DFT results

- gaseous Ta(OH)3⁻, doublet, anion of: trihydroxotantalum: ωB97X-D3(BJ) (remark: the ion is at best metastable) shortest Ta-O distance (center to ligand) 1.957 Å, longest Ta-O distance (center to ligand) 1.985 Å, smallest O-Ta-O angle 112 degrees, largest O-Ta-O angle 133 degrees
- gaseous Ta(OMe)3⁻, doublet, anion of: trimethoxotantalum: ωB97X-D3(BJ) (remark: the ion is at best metastable) shortest Ta-O distance (center to ligand) 1.917 Å, longest Ta-O distance (center to ligand) 1.983 Å, smallest O-Ta-O angle 102 degrees, largest O-Ta-O angle 155 degrees